Simulation summary

Formula & Space group & Case & Theory & Remark & Result & lab value \\
\hline
hexagonal Sr$_3$As$_2$P & P$\bar{6}$2m & - & LDA & - & calculated E$_g$ 0.00 eV & - \\
hexagonal In$_2$CsRbSe$_4$ & P$\bar{6}$m2 & - & PET-OMAD-S (machine-learned potential) & without LO-TO splitting & ω$_{max}$(Γ) 204 cm-1 & - \\
triclinic W$_2$SSe$_3$ & P$\bar{1}$ & - & r²SCAN+rVV10 & - & lowest optical phonon frequency at Γ (imaginary shown as negative) 107.8 cm-1 & - \\
trigonal Pb$_2$Cd$_2$SSe$_3$ & P3m1 & - & PET-OMAD-S (machine-learned potential) & - & formation enthalpy -0.42 eV per atom & - \\
cubic AlCoMnTa & F$\bar{4}$3m & P = 4.5 GPa & r2SCAN & - & cell volume per atom 12.6 Å³ per atom & - \\
V2AlC MAX phase & P63/mmc & - & PBEsol+DMFT & - & largest lasting magnetic moment of any d shell in the paramagnetic regime 0.155 μ_B; highest instantaneous on-site magnetic moment of the d electrons 1.791 μ_B; quasiparticle mass enhancement 1.216 & - \\
NbPt & P2/m & - & r2SCAN & - & lowest optical phonon frequency at Γ (imaginary shown as negative) 85.60 cm-1 & - \\
hexagonal InFeO3 & P63/mmc & - & r2SCAN & not the ground state; without LO-TO splitting & ω$_{max}$(Γ) 641 cm-1 & - \\
rhombohedral Ge$_3$Sn & R$\bar{3}$m & - & HISS+SOC & - & calculated E$_g$ 0.00 eV & - \\
Pt5S3Se5Te2 & P3m1 & -2% biaxial strain in the (0001) plane & r²SCAN+D3(BJ) & - & lowest optical phonon frequency at Γ (imaginary shown as negative) 11.78 cm-1 & - \\
SrSn$_{2}$TeS$_{2}$ & C2, #5 & - & r2SCAN & - & density ρ 5.005 g cm⁻³; average nearest-neighbour interatomic distance 2.967 angstrom; mean interatomic distance between tellurium and its 6 nearest neighbouring atoms 3.166 angstrom; mean interatomic distance between sulfur and its 6 nearest neighbouring atoms 3.012 angstrom & - \\
ScMnFe2Co2 & Imm2 & - & MACE-MPA-0 (machine-learned potential) & - & B$_0$ 124 GPa & - \\
SrAl2Te4 & P4/nbm & -3% biaxial strain in the (110) plane & LDA & - & energy difference ΔE with respect to the unstrained lattice 14.69 meV atom⁻¹; mean in-plane stress σ$_∥$ (positive = tensile) -2.514 GPa & - \\
Cs3KAg2Sb2 & Pm & - & Hartree-Fock & - & cell volume per atom 48.5 Å³ per atom & - \\
trigonal Mo$_2$S$_2$SeTe & P3m1 & - & rVV10 & - & lowest optical phonon frequency at Γ (imaginary shown as negative) 26.95 cm-1 & - \\
monoclinic SnIrTe$_4$ & C2/m & - & PET-OMAD-S (machine-learned potential) & - & B$_0$ 57 GPa & - \\
V3NbN4 & Pmm2 & - & r2SCAN & - & cell volume per atom 9.1 Å³ per atom & - \\
orthorhombic W$_2$Ti$_2$C$_3$ & Imm2 & - & MS1 & doubtful: it includes the strain energy of another functional's geometry & formation enthalpy -0.38 eV per atom & - \\
rhombohedral ZnCd$_4$Te$_5$ & R3m & - & PBEsol & - & B$_0$ 42 GPa & - \\
rhombohedral AlGa$_3$As$_2$Sb$_2$ & R3m & ε_[1$\bar{1}$00] = +1%, uniaxial & GAM & - & lowest optical phonon frequency at Γ (imaginary shown as negative) 42.51 cm-1 & - \\
hexagonal SiC & P$\bar{6}$m2 & - & HSE06 & - & calculated E$_g$ 2.62 eV & SiC (α, P63mc): band gap = 3.0 eV (300 K) \\
tetragonal Na$_3$H$_2$At & I4/mmm & (001)-plane biaxial strain: +2% & rev-vdW-DF2 & - & cell volume per atom 22.3 Å³ per atom & - \\
Cu2GaBSe4 & I-4 & - & WC & - & cell volume per atom 19.1 Å³ per atom & - \\
orthorhombic Cu$_2$AgPS$_4$ & Pmn2$_1$ & ε_[010] = +1.6%, uniaxial & evGW@r²SCAN & - & calculated E$_g$^dir 2.280 eV & - \\